First-principles data

Pd₅Sn(100) surface (No. 12), 8.3 Å film by r²SCAN -> density of states N(E) averaged over approximately E_F ± 0.2 eV 0.907 states/eV per atom
Mo₂SiGe₃(010) surface (No. 8), 6.5 Å film by r²SCAN -> density of states N(E) averaged over approximately E_F ± 0.2 eV 0.692 states/eV per atom
MnP-type RhSb(001) surface, 9.5 Å film by r²SCAN+SOC -> density of states N(E) averaged over approximately E_F ± 0.2 eV 0.398 states/eV per atom
PtNi5 (P-3m1) by r²SCAN -> density of states N(E) averaged over approximately E_F ± 0.2 eV 1.020 states/eV per atom, degree of spin polarisation around E_F -70.66 %, maximum spin magnetic moment on a single atom 0.888 Bohr magnetons